Computed values

stannite SnFeCu2S4 by r²SCAN -> net magnetization 0.00 Bohr magnetons per atom
In2Ca2SeS4 (P-3m1, trigonal) by r2SCAN+rVV10 -> net magnetization 0.00 Bohr magnetons per atom
SnY5Se4 (I4/m, tetragonal) by r2SCAN+rVV10 -> net magnetization 0.00 Bohr magnetons per atom
Y12Co6Al (Im-3) by r²SCAN -> net magnetization 0.06 Bohr magnetons per atom
monoclinic Sm2O3 by r²SCAN (remark: 4f moments left out) -> net magnetization 0.00 Bohr magnetons per atom
Ca3Ga2P4 (C2/c) by r²SCAN -> net magnetization 0.00 Bohr magnetons per atom
NiP3 (Im-3) by r²SCAN -> net magnetization 0.00 Bohr magnetons per atom
La4Pb2I3 (P-3m1, trigonal) by r2SCAN+rVV10 -> net magnetization 0.00 Bohr magnetons per atom
AlGaCu2Te2S2 (C2, monoclinic) by r²SCAN -> net magnetization 0.00 Bohr magnetons per atom
Ti2Tl2O7 (C2/m, monoclinic) by r²SCAN -> net magnetization 0.00 Bohr magnetons per atom
BiPb4Tl3 (Pmna, orthorhombic) by r2SCAN+rVV10 -> net magnetization 0.00 Bohr magnetons per atom
In3Ca4Li (R32, rhombohedral) by r²SCAN -> net magnetization 0.00 Bohr magnetons per atom
SrAu2Sb2 (P21/m) by r2SCAN+rVV10 -> net magnetization 0.00 Bohr magnetons per atom
Ti4AlN3 MAX phase by r2SCAN+rVV10 -> net magnetization 0.00 Bohr magnetons per atom
kesterite SnBeCu2S4 by r²SCAN -> net magnetization 0.00 Bohr magnetons per atom
Ti3Mg2O8 (P6_3mc, hexagonal) by r2SCANh -> net magnetization 0.00 Bohr magnetons per atom
GeV3O9 (Cc, monoclinic) by r2SCAN+U (remark: the magnetic order is undecided) -> net magnetization 0.08 Bohr magnetons per atom
zinc-blende ZnS (F-43m) by HSE06 -> net magnetization 0.00 Bohr magnetons per atom
Sc2Si2O7 (P2_1/c, monoclinic) by r²SCAN -> net magnetization 0.00 Bohr magnetons per atom
NiCu2TeO6 (Ibca, orthorhombic) by r2SCAN+U -> net magnetization 0.00 Bohr magnetons per atom
xenotime ErPO4 by r²SCAN (remark: 4f moments left out) -> net magnetization 0.00 Bohr magnetons per atom
Cr4GeSe8 (F-43m, cubic) by r²SCAN (remark: the magnetic order is undecided) -> net magnetization 0.90 Bohr magnetons per atom
Ba3SeO6 (C2/m, monoclinic) by HSEsol -> net magnetization 0.00 Bohr magnetons per atom
CuGeAsS (R3m, rhombohedral) by HSE06 -> net magnetization 0.00 Bohr magnetons per atom
Ag2GeTe2Se (Imm2) by r2SCAN+rVV10 -> net magnetization 0.00 Bohr magnetons per atom
Cu2BaKTe4 (I4mm, tetragonal) by r2SCAN+rVV10 -> net magnetization 0.00 Bohr magnetons per atom
BiAl(BO3)2 (C2) by PBE0 -> net magnetization 0.00 Bohr magnetons per atom
wurtzite GaSb by HSEsol -> net magnetization 0.00 Bohr magnetons per atom
ordered Ga0.8Al0.2Sb (Imm2, orthorhombic) by r2SCAN+rVV10 -> net magnetization 0.00 Bohr magnetons per atom
Ni5InAs (P4/mmm) by r²SCAN -> net magnetization 0.00 Bohr magnetons per atom
PdBa2 (Pnma, orthorhombic) by PBEsol -> net magnetization 0.00 Bohr magnetons per atom
In3ZrMg2 (P4/mmm, tetragonal) by r²SCAN -> net magnetization 0.00 Bohr magnetons per atom